Compound, Case, Functional, Remark, ε(+4/+3) − E_VBM of bixbyite In2O3 [eV]
V_O + N near the interface of a-Al2O3 on bixbyite In2O3(001), 7.3 Å into the bixbyite In2O3 from interface 1, HISS, one site in one model; a metastable level in HSE06; the defect moves or rebonds away from this site; includes a wider rearrangement of the stack; an unsure charge correction; the same calculation in HSE06 missed its lab check, 2.32